DFT results

compound; case; functional; Cl self-force constant along the softest principal axis [eV/Å²]; on-site force constant of Cl along the intermediate principal axis [eV/Å²]; on-site force constant of Cl along the stiffest direction [eV/Å²]
alpha-Ga2O3; Cl-on-O substitution (ClO), q = +1; PBEsol; 6.6; 14.5; 20.4